DFT results

Formula; Symmetry; System; Theory; Remark; Result
hafnium monosilicide; Pnma, No. 62; Si-on-Hf antisite defect, lowest such form found; RPBE + dilute-defect thermodynamics with r2SCAN vibrations; not checked against measurements; "log10 ceq (per lattice site) at 400 °C, stoichiometric composition -19.6; log10 of the equilibrium defect concentration per lattice site at 400 °C with 0.2 at.% excess Hf -43.7; log10 of the equilibrium defect concentration per lattice site at 400 °C with 0.2 at.% excess Si -2.7"
the reactant complex of the gas-phase ligand exchange RuF5 + Si2H6 → RuHF4 + SiH3SiH2F; -; quartet; PW6B95-D3(BJ)//ωB97X-D3(BJ); not checked against measurements; relative enthalpy ΔH at 298 K (isolated reactants taken as zero) -84.1 kJ/mol
unsupported 3-cation-layer (001) slab cleaved from ferroelectric o-Hf0.5Zr0.5O2 (Pca21); -; polar axis c, Hf and Zr in alternate planes, with 1 × (OH⁻ added on the positive face and H⁺ added on the negative face) per 26 Å² cell; r2SCAN+rVV10; "the same calculation in HSE06 missed its lab check; sensitive to the arrangement of H; the k-mesh can miss a band edge"; "bulk-referenced ionization potential of the positively polarized surface 6.96 eV; ionisation energy I from bulk Ev at the surface with negative bound charge 7.24 eV"
bromellite (beryllium oxide); -; In substitutional on Be, charge -1, no free-carrier scattering, 1e20 defects/cm³, averaged over directions; HSE06 (partly with r2SCAN force constants) + T-matrix and Boltzmann transport; "the same calculation in r2SCAN missed its lab check on dopants that give free carriers; from a small supercell, whose images affect the defect strongly"; κ_lat at 300 K with the defects modeled as pure mass disorder 192 W m-1 K-1